Formula & Space group & Case & Functional & Result \\
\hline
orthorhombic PdNiGe$_{2}$ & Pmc2$_{1}$ & - & PW91 & electronic density of states near the Fermi level (within about 0.2 eV) 0.258 states/eV per atom \\
rhombohedral CrMnCl$_{3}$Br$_{3}$ & R3 & - & rev-vdW-DF2 & electronic density of states near the Fermi level (within about 0.2 eV) 0.646 states/eV per atom; electron spin polarization in an energy window around E$_{F}$ 99.95 %; largest atomic spin magnetic moment 3.643 Bohr magnetons \\
hexagonal SbB$_{3}$N$_{4}$ & P$\bar{6}$m2 & - & vdW-DF & electronic density of states near the Fermi level (within about 0.2 eV) 0.286 states/eV per atom \\
Ag3Cu4Al3 & P3m1 & +4.5% biaxial strain in the (0001) plane & r2SCAN & electronic density of states near the Fermi level (within about 0.2 eV) 0.257 states/eV per atom; mean in-plane stress σ$_{∥}$ (positive = tensile) 6.198 GPa \\